{"compound": "W2RuPt", "space_group": "I4/mmm", "system": "(100) surface, 3.9 Å film", "method": "BEEF-vdW", "work function [eV]": 4.72}
{"compound": "C₃GeSi₄", "space_group": "Pm, #6", "system": "neutral Si vacancy defect (Vac_Si) (site 4 of 8), 32-site supercell", "method": "DFT (LDA)", "density of states within about 0.4 eV of the Fermi level [states/eV per atom]": 0.134}
{"compound": "CNbTa", "space_group": "P3m1, #156", "method": "DFT-r2SCAN", "density of states within about 0.2 eV of the Fermi level [states/eV per atom]": 0.255}
{"compound": "IrNi₂Pt₈RuSi₈", "space_group": "Pm, #6", "method": "DFT-HSE06", "theoretical band gap [eV]": 0.00}
{"compound": "AuPt₈", "space_group": "I4/mmm, #139", "system": "neutral Au antisite on the Pt site (Au_Pt) (next to 1 Au and 11 Pt), 27-atom cell, Pt-rich growth conditions", "method": "DFT-r2SCAN", "formation energy [eV]": -0.10}
{"compound": "Rh₂Ti", "space_group": "Pnma, #62", "system": "(001)-oriented surface, 15.6-Å-thick slab", "method": "DFT (LDA)", "work function [eV]": 4.37}
{"compound": "silicon monotelluride", "space_group": "Cmc2₁, #36", "system": "2D form, layer number N = 1", "method": "rVV10", "ionization potential [eV]": 4.49}
{"compound": "SrAgSi", "space_group": "P63/mmc", "system": "Ca substituting for Sr, 1 in 8", "method": "optB88-vdW", "density of states within about 0.4 eV of the Fermi level [states/eV per atom]": 0.681}
{"compound": "Fe7Pt", "space_group": "Im-3m", "system": "neutral Fe vacancy (next to 8 Fe), 32-atom cell", "method": "DFT-r2SCAN", "mean outward shift of the defect site's first shell of neighbours [Å]": -0.087, "largest shift of a host atom [Å]": 0.088}
{"compound": "Te₄Zr₅", "space_group": "I4/m, #87", "system": "In-for-Zr substitution (In_Zr) (12-fold site), substituted fraction x = 1/15", "method": "MACE-MPA-0 (machine-learned potential)", "substitution energy [eV]": 1.08}
{"compound": "CHf₂", "space_group": "Fd3̄m, #227", "system": "Ti-for-Hf substitution (Ti_Hf), substituted fraction x = 1/32", "method": "MS-B86bl", "theoretical gap between filled and empty levels [eV]": 0.000}
{"compound": "calcium pyrotantalate", "space_group": "Fd3̄m, #227", "system": "Sb-for-Ca substitution (Sb_Ca), substituted fraction x = 1/8", "method": "DD-RSH-CAM", "remark": "doubtful: the k-mesh, or the interpolation on it, may be too coarse", "theoretical widest gap near the Fermi level [eV]": 2.611, "theoretical gap between filled and empty levels [eV]": 0.709}
{"compound": "In6Ga2P2As5Te", "space_group": "P3m1", "system": "far pair", "method": "PET-MAD-S 1.6 (machine-learned potential)", "interaction energy of the pair (negative for attraction) [eV]": 0.559}
{"compound": "Ge₂NiTa₂Zr₄", "space_group": "Amm2, #38", "method": "DFT-r2SCAN", "density [g/cm³]": 9.305, "mean distance to the nearest neighbour [Å]": 2.695, "lattice constant a [Å]": 3.494, "lattice constant b [Å]": 12.92, "lattice constant c [Å]": 7.362, "mean distance from Zr to its 2 nearest neighbours [Å]": 2.642}
{"compound": "Ag2Cu4Al", "space_group": "R3m", "system": "Ni substituting for Cu (site 3 of 4), 6.25% Ni", "method": "BLYP", "density of states within about 0.4 eV of the Fermi level [states/eV per atom]": 0.298}
{"compound": "AgCa₂", "space_group": "I4/mmm, #139", "method": "HISS", "theoretical band gap [eV]": 0.00}